NiSi2 (Fm-3m), +3% biaxial strain in the (111) plane, other dimensions held
functional: GGA-PBE
density of states at the Fermi level: 0.325 states/eV per atom
⟨vF⟩: 6.862 10⁵ m/s
strain energy: 22.76 meV atom⁻¹
mean biaxial stress (tension positive): 8.487 GPa

Ni2AgSn (Fm-3m)
functional: optB88-vdW
density of states at the Fermi level: 0.569 states/eV per atom
⟨vF⟩: 6.233 10⁵ m/s

ZrCl (zirconium monochloride) (F-43m, no. 216)
functional: PBE+D3(BJ)
density of states at the Fermi level: 1.603 states/eV per atom
E − E(R-3m): 1172 meV atom⁻¹

CuBiH4 (Cmmm, no. 65)
functional: GGA-PBE
density of states at the Fermi level: 0.192 states/eV per atom

WSi2 (tungsten disilicide) (P6/mmm, no. 191)
functional: GGA-PBE
density of states at the Fermi level: 0.411 states/eV per atom
⟨vF⟩: 8.048 10⁵ m/s
E − E(P6422): 604.1 meV atom⁻¹

B1 indium nitride
functional: GGA-PBEsol
density of states at the Fermi level: 0.005 states/eV per atom

WReS2Te2 (P3m1, no. 156)
functional: rVV10
density of states at the Fermi level: 0.627 states/eV per atom

gamma′-Fe4C
functional: LDA
density of states at the Fermi level: 1.252 states/eV per atom
spin polarization near the Fermi level: -77.18 %
largest local magnetic moment (spin contribution): 2.971 μB